Ca2ZnGa2Si (P-6m2) by isotropic Eliashberg theory in PBEsol → superconducting temperature by isotropic Eliashberg theory 0.0 K
PtBi2 (P31m) by r²SCAN+rVV10 → spin polarisation of the current, negative for the minority spin 0.0 %, root-mean-square Fermi velocity 5.97 10⁵ m/s, lowest plasma frequency of any direction 2.88 eV, resistivity times mean free path 29.9 10⁻¹⁶ Ω m², resistivity times mean free path, along the best axis 23.7 10⁻¹⁶ Ω m², resistivity times mean free path, along the worst axis 34.3 10⁻¹⁶ Ω m²